## tetragonal HgCaF$_{4}$ [No. 123]
HSE06 hybrid DFT results
volume per atom: 14.1 Å³/atom

## Ba2Au2Ag2Sn3Ge [C2]
PET-OMat-S (machine-learned potential) results
volume per atom: 26.6 Å³/atom